Simulation summary

rVV10 predicts that the Al2CS (11-20) surface [R3m, #160] (6.9 Å film) has a calculated smallest direct gap of 1.233 eV. PBE gives the TiNbGe4 (010) surface [Amm2, #38] (7.4 Å film) a mean distance to the nearest neighbour of 2.600 Å, a distance between the film's outermost nuclei of 6.217 Å and a shortest distance between two atoms of 2.531 Å.